DFT results

One impact of a neutral 25 eV Ne atom on bare (110) face of W (incident along the normal, on a line that passes 0.87 Å from W at the top and 0.84 Å from W 2.1 Å below the top, slab at 0 K, at the moment of the greatest force on the projectile) was studied in RPBE on r2SCAN geometries (remark: not checked against measurements; one trajectory, not a mean), where its potential energy change ΔE_pot from the resting slab and far-off projectile equals 18.16 eV.
One impact of a neutral 75 eV Ar atom on (2×1)-reconstructed silicon (100) surface with one bromine atom bonded to each dimer atom (incident along the normal, aimed at a point 0.1 Å from the highest Si atom, on a line that passes 0.77 Å from Br 2.1 Å above the top and 0.10 Å from Si at the top, slab at 0 K, at the moment of the greatest force on the projectile) was studied in r2SCAN (remark: not checked against measurements; one trajectory, not a mean), where its potential energy change ΔE_pot from the resting slab and far-off projectile equals 35.13 eV.
One impact of a neutral 50 eV Ar atom on bare α-quartz SiO2(0001) with a siloxane-bridged termination (incident along the normal, on a line that passes 1.66 Å from O at the top and 1.59 Å from O 0.2 Å below the top, slab at 0 K, at the moment of the greatest force on the projectile) was studied in RPBE on r2SCAN geometries (remark: not checked against measurements; one trajectory, not a mean), where its potential energy change ΔE_pot from the resting slab and far-off projectile equals 21.23 eV.
One impact of a neutral 25 eV Xe atom on fluorinated monoclinic HfO2(-111) at a coverage of 18.3 F nm⁻² (incident along the normal, on a line that passes 1.14 Å from F 1.0 Å above the top and 1.30 Å from Hf 0.5 Å below the top, slab at 0 K, at the moment of the greatest force on the projectile) was studied in r2SCAN (remark: not checked against measurements; one trajectory, not a mean), where its potential energy change ΔE_pot from the resting slab and far-off projectile equals 11.93 eV.
One impact of a neutral 50 eV Ar atom on (0001) surface of β-Si3N4 bearing 6.0 OH and 6.0 NH per nm² (incident along the normal, aimed at a point 0.1 Å from the highest Si atom, on a line that passes 0.96 Å from O 1.2 Å above the top and 1.84 Å from H 1.1 Å above the top, slab at 0 K, at the moment of the greatest force on the projectile) was studied in r2SCAN (remark: not checked against measurements; one trajectory, not a mean), where its potential energy change ΔE_pot from the resting slab and far-off projectile equals 21.67 eV.